CH2CNHCH(ads) → CH2CNHC(ads) + H(ads) on the Ru(0001) surface by optB88-vdW//rev-vdW-DF2 (remark: not checked against measurements) → ΔEr (each adsorbed species calculated separately) -0.18 eV
bare Mo(110) surface, reaction MoCl5 → MoCl4* + Cl* at a full inhibitor layer of benzaldehyde (bound by benzaldehyde → C7H5O* + ½ H2; 2.0 per nm²), surface cell area 1.54 nm² by rev-vdW-DF2//r2SCAN+rVV10 (remark: not checked against measurements; other bonds change too; the inhibitors move aside, over an unknown barrier) → reaction energy to the adsorbed products, relative to the separated reactants -4.94 eV
amorphous Al2O3 with 7.2 OH per nm², reaction HfCpCl3 → Hf(C5H5)Cl2* + Cl* (with one of the surface's OH pulled off it and onto the Hf in the product's settled form; HfCpCl3 = trichloro(cyclopentadienyl)hafnium), 1.11 nm² cell by ωB97M-V//r2SCAN+rVV10 (remark: not checked against measurements; one patch of a glass that a learned potential made; other bonds change too; the slab has a lower form) → adsorbed-product state energy with respect to the isolated reactants (with annealing of the surface) -1.53 eV
a-SiO2 slab with 4.1 surface OH per nm², reaction O-H* + Mo(NtBu)2(NMe2)2 → O-Mo(NtBu)2(NMe2)* + HNMe2 (Mo(NtBu)2(NMe2)2 = bis(tert-butylimido)bis(dimethylamido)molybdenum) at a full inhibitor layer of bis(dimethylamino)dimethylsilane (bound by SiMe2(NMe2)2 + H* → SiC4H12N* + C2H7N; 2.1 per nm²), less one molecule per cell,, surface cell area 1.45 nm² by HSE06-D3(BJ)//r2SCAN+rVV10 (remark: not checked against measurements; one patch of a glass that a learned potential made; the reference layer relaxed to a lower form; the slab has a lower form) → reaction energy to the adsorbed products, relative to the separated reactants -1.30 eV, ΔE_rxn (separated reactants → separated products) -0.91 eV
a-HfO2 slab with 6.7 surface OH per nm², reaction O-H* + SiMe2(NMe2)2 → O-SiMe2(NMe2)* + HNMe2 (SiMe2(NMe2)2 = bis(dimethylamino)dimethylsilane), surface cell area 1.19 nm² by optB88-vdW//r2SCAN+rVV10 (remark: not checked against measurements; one patch of a glass that a learned potential made) → reaction energy to the adsorbed products, relative to the separated reactants -1.49 eV
dissociation of adsorbed Si₂Cl₆ into SiCl₂SiCl₃* and Cl* on Si-terminated TaSi₂(101̄2) by r2SCAN+rVV10//rev-vdW-DF2 (remark: not checked against measurements) → ΔEr (each adsorbed species calculated separately) -1.24 eV
reaction Rh(acac)* → Rh* + acac* on Rh(111), acac: acetylacetonate by rev-vdW-DF2 (remark: this method puts whole depositions too far uphill) → ΔEr (each adsorbed species calculated separately) 0.14 eV
CH3N(C)CH2C(CH)O* → CH3N(C)CH2CO* + CH* on Ni(111) by r2SCAN+rVV10//rev-vdW-DF2 (remark: not checked against measurements) → ΔEr (each adsorbed species calculated separately) 0.21 eV
organosilicate glass (SiCOH) with one methyl group to three Si (modelled as Si30C10O55H30), reaction Si-CH3 + H2 → Si-H + CH4 of one molecule with one Si-CH3 bond, at one 1.83 Å bond picked for a low product, with the attacked Si bonded to 3 O and 1 C, and the leaving C to 3 H and 1 Si at angles of 110°, 111° and 112° to the bond by PBE0-D3(BJ) on r2SCAN+rVV10 geometries (remark: the same calculation in r2SCAN+rVV10 missed its lab check on reaction energies; the glass is a bond-switching model) → ΔE_rxn (vs. free molecule + empty glass, by-product removed to the gas phase, negative = favourable) -0.17 eV
reaction CN* → C* + N* on Mo/Si-terminated tetragonal MoSi2(110) by r2SCAN+rVV10//rev-vdW-DF2 (remark: not checked against measurements) → ΔEr (each adsorbed species calculated separately) -1.59 eV
CH3O(ads) → CH3(ads) + O(ads) on the Ir(111) surface by r2SCAN+rVV10//rev-vdW-DF2 (remark: not checked against measurements) → ΔEr (each adsorbed species calculated separately) -0.48 eV
Ge monolayer on Si(001)-(2×1), bare except at the reaction site, reaction BH* → B* + H* (decomposition of an adsorbed fragment; the group's H moves to a surface Ge atom that is three or more bonds from its site) bridging neighbouring atoms of two dimers in one row (Ge and Ge), 2.36 nm² supercell by HSE06-D3(BJ)//r2SCAN+rVV10 (remark: not checked against measurements; the reference surface relaxed to a lower form; the surface rearranged as it relaxed) → ΔEr to the product at the lowest-energy site found 0.89 eV
fragmentation of adsorbed SiH2CH3 into CH3 and SiH2 adspecies on Si-terminated TiSi2(111), Strukturbericht C54 by rev-vdW-DF2 (remark: not checked against measurements) → ΔEr (each adsorbed species calculated separately) 0.24 eV
the reaction SiH2Cl2* → SiHCl2* + H* on Si-terminated CoSi2(111) by RPBE//rev-vdW-DF2 (remark: not checked against measurements) → ΔEr (each adsorbed species calculated separately) -0.76 eV